First-principles data

amorphous SiO2 with 4.1 OH per nm², MoCl5 adsorbed on a full inhibitor layer of butyl(dimethylamino)dimethylsilane (bound by SiMe2(nBu)(NMe2) + H* → SiC6H15* + C2H7N; 2.1 per nm²), 1.45 nm² cell, gas at 10 Pa; transition-state theory on r2SCAN+rVV10 (remark: not checked against measurements; one patch of a glass that a learned potential made; the slab has a lower form; with estimated vibrations); log10 of the equilibrium fractional coverage by the intact molecule, ignoring reactions (400 °C) -8.5